formula, space group, system, theory, remark, result
Al1 Co2 Ni1 Pt1 Si1, "I2_12_12_1, orthorhombic", (100)-plane biaxial strain: -1.5%, r²SCAN, -, DOS near EF (about ±0.4 eV) 0.817 states/eV per atom; E_strained − E_unstrained 5.289 meV per atom; mean in-plane normal stress in the tension-positive convention -4.268 GPa
Fe1 Os1 Ta1 Zn1, "Imm2, orthorhombic", -, r²SCAN, -, DOS near EF (about ±0.4 eV) 0.746 states/eV per atom; DOS spin polarization near EF -67.08 %; largest on-site spin moment 1.361 Bohr magnetons
NbV3Ni8, Immm, -, r²SCAN, -, DOS near EF (about ±0.4 eV) 0.648 states/eV per atom
Sn1 Y1, "P2_1/m, monoclinic", -, r²SCAN, -, DOS near EF (about ±0.4 eV) 0.515 states/eV per atom
La2RuPtSi6, Amm2, -, GGA-PBEsol, -, DOS near EF (about ±0.4 eV) 0.331 states/eV per atom; G_VRH 67.26 GPa; VRH-averaged elastic modulus E 171.4 GPa; highest Gamma-point phonon wavenumber of the calculated cell 417.8 cm⁻¹; excess enthalpy over a mechanical mixture of I4mm LaPtSi3 and I4mm LaRuSi3 -13.36 meV per atom; Poisson's ratio νH in the Hill approximation 0.275
AlB2-type magnesium diboride, -, -, r²SCAN, -, DOS near EF (about ±0.4 eV) 0.218 states/eV per atom
C6 V1 Zr5, "P-3m1, trigonal", same cell size and shape as Ta5VC6, GGA-PBEsol, -, DOS near EF (about ±0.4 eV) 0.255 states/eV per atom
Al4 Bi3 In2 P3, "P3m1, trigonal", -, GGA-PBEsol, -, DOS near EF (about ±0.4 eV) 0.173 states/eV per atom
Mn2BiSe, C2/m, -, HSEsol, -, DOS near EF (about ±0.4 eV) 0.186 states/eV per atom; DOS spin polarization near EF 29.05 %; largest on-site spin moment 4.555 Bohr magnetons
Ca2 Ni2 Re1, "C2/m, monoclinic", same cell size and shape as Ca2MnNi2, HSE06, -, DOS near EF (about ±0.4 eV) 0.669 states/eV per atom
Ti6Ga2BC, C2/m, -, r²SCAN, -, DOS near EF (about ±0.4 eV) 0.635 states/eV per atom; highest Gamma-point phonon wavenumber of the calculated cell 631.9 cm⁻¹; excess enthalpy over a mechanical mixture of Cmcm Ti3GaC and Cmcm Ti3GaB 1.493 meV per atom
C3 Ge1 Si3 Sn5, "Cm, monoclinic", (010)-plane biaxial strain: +1%, r²SCAN+SOC, -, DOS near EF (about ±0.4 eV) 0.094 states/eV per atom
C6 Cr1 Si2 W3, "P3m1, trigonal", -, r²SCAN, -, DOS near EF (about ±0.4 eV) 0.387 states/eV per atom; DOS spin polarization near EF 18.95 %; largest on-site spin moment 2.099 Bohr magnetons
Al6 Ga3 Hf2 Zr1, "Fmmm, orthorhombic", under 6 GPa pressure, LAK, -, DOS near EF (about ±0.4 eV) 0.270 states/eV per atom
La1 Nb1 Ru3 Ta1, "I4/mmm, tetragonal", -, r²SCAN, -, DOS near EF (about ±0.4 eV) 0.576 states/eV per atom; highest Gamma-point phonon wavenumber of the calculated cell 253.4 cm⁻¹
Ir1 Se4 Sn1, "P-1, triclinic", -, rVV10, -, DOS near EF (about ±0.4 eV) 0.652 states/eV per atom
As2 P1 Sb3 Sc6, "C2/m, monoclinic", -, HSE12, -, DOS near EF (about ±0.4 eV) 0.113 states/eV per atom
Cu4 Mg1 P2, "P4_2/mnm, tetragonal", (001)-plane biaxial strain: -0.8%, r²SCAN, -, DOS near EF (about ±0.4 eV) 0.136 states/eV per atom; E_strained − E_unstrained 0.873 meV per atom; mean in-plane normal stress in the tension-positive convention -1.381 GPa
Sc4BiSb3Te4, I4mm, on the lattice of Sc4BiSb3Se4, GGA-PBEsol, -, DOS near EF (about ±0.4 eV) 0.395 states/eV per atom
Al3 Nb2 Ru1, "P6_3/mmc, hexagonal", -, HSE06, -, DOS near EF (about ±0.4 eV) 0.504 states/eV per atom
Ag2 Al1 Ge1 Sr1, "C2, monoclinic", -, r²SCAN, -, DOS near EF (about ±0.4 eV) 0.354 states/eV per atom; highest Gamma-point phonon wavenumber of the calculated cell 266.6 cm⁻¹
Hf1 N3 Ta1 Zr1, "C2/c, monoclinic", -, LDA, -, DOS near EF (about ±0.4 eV) 0.341 states/eV per atom
CaAu3Ga2, Cmmm, -, rVV10, -, DOS near EF (about ±0.4 eV) 0.362 states/eV per atom
B7 N4 Sb3, "I-4m2, tetragonal", -, AM05, -, DOS near EF (about ±0.4 eV) 0.209 states/eV per atom
Cu1 O5 Sr3 Zn1, "Imm2, orthorhombic", -, vdW-DF2, -, DOS near EF (about ±0.4 eV) 0.086 states/eV per atom
As4 Sc7 Zr1, "I-42m, tetragonal", -, WC, -, DOS near EF (about ±0.4 eV) 0.783 states/eV per atom
RhAgTe4, P2/m, -, MS1, -, DOS near EF (about ±0.4 eV) 0.343 states/eV per atom
Ga2 Mg1 Ni2 Y1, "C2/m, monoclinic", -, r²SCAN, -, DOS near EF (about ±0.4 eV) 0.585 states/eV per atom; highest Gamma-point phonon wavenumber of the calculated cell 308.8 cm⁻¹
Ta4Cr3RuN4, I4mm, -, r²SCAN, doubtful, DOS near EF (about ±0.4 eV) 0.447 states/eV per atom
ordered NiSn1.25Ge0.75, "P-43m, cubic", "uniaxially strained by +2.4% along [001], zero transverse strain", r²SCAN, -, DOS near EF (about ±0.4 eV) 0.357 states/eV per atom; E_strained − E_unstrained 5.141 meV per atom; uniaxial normal stress (compression negative) 3.720 GPa
ordered Ti0.75Hf0.25, "P6_3/mmc, hexagonal", -, HISS, -, DOS near EF (about ±0.4 eV) 0.625 states/eV per atom; highest Gamma-point phonon wavenumber of the calculated cell 274.5 cm⁻¹
Co1 Ir1 Mo2 Ru2 Si6, "Fmm2, orthorhombic", shear strain of +1.2% between the [010] and [001] directions, GGA-PBEsol, -, DOS near EF (about ±0.4 eV) 0.451 states/eV per atom; E_strained − E_unstrained 0.222 meV per atom; tangential stress 0.401 GPa